Simulation summary

## orthorhombic Mg$_{3}$ZnO$_{4}$ (Cmmm, #65), Mg antisite on the Zn site, in the growth that favours it most
r2SCAN with HSE06 band edges results
remark: Its formation energy is below zero at every Fermi level, so either the crystal takes up this defect in bulk, or a competing phase that would limit it isn't listed
formation energy with Fermi level in mid gap: -0.29 eV

## scheelite lutetium orthovanadate, Mg-on-Lu substitution
r2SCAN with HSE06 band edges results
transition level above valence band (+1/-1): 0.90 eV
transition level below conduction band (+1/-1): 3.28 eV

## Zr0.5Hf0.5 (P63/mmc), random alloy
DFT (r2SCAN) results
volume: 22.9 Å³ per atom

## 4H-silicon carbide, pair made of interstitial C and interstitial N
DFT (r2SCAN) results
transition level above valence band (+1/-1): 2.25 eV

## BaAlGeF (P4/nmm), (102) surface, ending in AlF over BaGe
DFT (r2SCAN) results
work function: 3.02 eV

## orthorhombic Zr$_{4}$CN (Imma, #74), (110)-oriented surface, top layer Zr$_{4}$CN, then Zr$_{4}$CN
DFT (r2SCAN) results
surface energy: 1.71 J/m²

## CeCuSb2 (P4/nmm), (101) surface, ending in Sb over CuSb
DFT (r2SCAN) results
tensile surface stress averaged over directions: 0.8 N/m

## chalcostibite-type copper antimony diselenide, (001)-oriented surface, top layer CuSe, then Se
r2SCAN+rVV10 results
surface energy: 0.31 J/m²

## cubic Ni$_{7}$Pt (Fm-3m, #225), (110)-oriented surface, top layer a half-occupied layer of Ni, then Ni$_{3}$Pt
DFT (r2SCAN) results
work function: 4.58 eV

## CuPN2 (I-42d), Ca on Cu's site, in equilibrium with the phases into which the crystal would decompose
r2SCAN with HSE06 band edges results
formation energy with Fermi level at valence band top (charge +1): 1.43 eV
formation energy with Fermi level at valence band top (charge 0): 4.66 eV
formation energy with Fermi level at valence band top (charge -1): 8.48 eV

## Cu2Cd0.5Zn0.5GeS4 (Pmn21), random alloy
DFT (r2SCAN) results
formation energy: -0.54 eV per atom

## Ba3(PO4)2 (R-3m), Y on Ba's site, site 3a at 0 0 0
hybrid DFT (HSE06) results
transition level above valence band (+1/0): 5.90 eV
transition level below conduction band (+1/0): 1.10 eV
transition level above valence band (0/-1): 5.92 eV
transition level below conduction band (0/-1): 1.08 eV
transition level above valence band (-1/-3): 5.97 eV
transition level below conduction band (-1/-3): 1.03 eV

## monoclinic RuAsTe (P2$_{1}$/c, #14), missing Ru atom, in the growth that favours it most
r2SCAN with HSE06 band edges results
remark: further charges may be stable
formation energy with Fermi level at valence band top (charge 0): 2.07 eV
formation energy with Fermi level at valence band top (charge -1): 2.88 eV
formation energy with Fermi level at valence band top (charge -2): 3.91 eV
formation energy with Fermi level at valence band top (charge -3): 5.74 eV
formation energy with Fermi level at valence band top (charge -4): 7.73 eV

## orthorhombic Sr$_{4}$Ti$_{4}$O$_{11}$ (Amm2, #38)
DFT (r2SCAN) results
nearest neighbours (Ti–O): 1.88 Å
nearest neighbours (Sr–O): 2.65 Å

## Ga0.733Ru0.267P (F-43m), random alloy
DFT (r2SCAN) results
formation energy: -0.36 eV per atom

## β-silicon nitride, interstitial Sn ($\mathrm{Sn_{i}}$) diffusion, q = 0
CCSD(T) embedded in RPA+ results
remark: this method missed its lab check
migration barrier (along [0 0 1]): 0.10 eV

## monoclinic hafnium oxide (P2$_{1}$/c, #14), pair made of a Sr-on-Hf substitution and a Zr-on-Hf substitution
PBE0 results
remark: the host may rearrange around Sr_Hf–Zr_Hf(+1)
transition level above valence band (+1/0): 1.10 eV

## LaP2 (Cc), (010) surface, ending in P over La, from the bulk band edges
hybrid DFT (HSE06) results
ionization potential: 3.94 eV

## LaMnSbO (P4/nmm), (100) surface, ending in LaMnSbO over LaMnSbO
DFT (r2SCAN) results
outer atoms move out from slab middle (La): -0.24 Å
outer atoms move out from slab middle (Mn): -0.15 Å
outer atoms move out from slab middle (Sb): 0.17 Å
outer atoms move out from slab middle (O): -0.26 Å

## wurtzite magnesium telluride, neutral missing Te atom, Te-rich
r2SCAN+rVV10 results
formation energy: 3.99 eV

## SrSi7N10 (Pc), self-trapped electron
DFT (r2SCAN) results
remark: the carrier may be free
trapping energy: 0.70 eV
level below conduction band: 2.73 eV
distortion energy: 2.03 eV

## rhombohedral RbLuO$_{2}$ (R-3m, #166), Ce-on-Lu substitution
hybrid DFT (HSE06) results
transition level above valence band (+1/0): 3.01 eV
transition level below conduction band (+1/0): 2.01 eV

## MoNiB (I4/mcm, #140), statistically disordered mixed crystal
DFT (r2SCAN) results
volume: 10.5 Å³ per atom

## theta-alumina, pair made of a Ga-on-Al substitution and a missing O atom
hybrid DFT (HSE06) results
transition level above valence band (0/-1): 6.32 eV
transition level below conduction band (0/-1): 0.25 eV
transition level above valence band (-1/-2): 6.40 eV
transition level below conduction band (-1/-2): 0.17 eV

## guanajuatite (bismuth selenide), interstitial Se, in the growth that favours it most
r2SCAN+rVV10 with HSE06 band edges results
remark: further charges may be stable
formation energy with Fermi level at valence band top (charge -2): 3.62 eV

## triclinic Li$_{8}$Nb$_{2}$O$_{9}$ (P-1, #2), Li antisite on the Nb site, site 2i at 0.14 0.12 0.86
r2SCAN with HSE06 band edges results
remark: further charges may be stable
transition level above valence band (+1/0): 1.12 eV
transition level below conduction band (+1/0): 3.82 eV
transition level above valence band (0/-1): 2.10 eV
transition level below conduction band (0/-1): 2.84 eV
transition level above valence band (-1/-2): 2.37 eV
transition level below conduction band (-1/-2): 2.57 eV

## ScWO4 (Cmmm), (131) surface, ending in O over O and ScW, from the bulk band edges
r2SCAN+U results
electron affinity: 3.51 eV

## BaTiRuO6 (P312), (0001) surface, ending in half a plane of Ba over 3 O, from the bulk band edges
DFT (r2SCAN) results
electron affinity: 3.31 eV

## bixbyite yttrium oxide (Ia-3, #206), interstitial He ($\mathrm{He_{i}}$) diffusion, q = 0
hybrid DFT (HSE06) results
migration barrier (in all three dimensions): 0.82 eV

## monoclinic Cu(IO$_{3}$)$_{2}$ (copper(II) iodate) (P2$_{1}$/m, #11), (001)-oriented surface, top layer 2 O, then I
r2SCAN+rVV10 results
surface energy: 0.32 J/m²

## Sr2ScSbO6 (P21/c), (010) surface, ending in 2 O over Sr2ScSbO2, from the bulk band edges
DFT (r2SCAN) results
ionization potential: 6.81 eV

## zinc-blende gallium arsenide (F-43m, #216), pair made of a S-on-As substitution and interstitial H
DFT (r2SCAN) results
binding energy (positive if they attract) (S_As(+1) + H_i(+1) → S_As–H_i(+2)): -0.35 eV
binding energy (positive if they attract) (S_As(+1) + H_i(-1) → S_As–H_i(0)): 0.82 eV